DFT results

HfInBiSe (P3m1) by r²SCAN+rVV10 -> net magnetic moment 0.0 μB/atom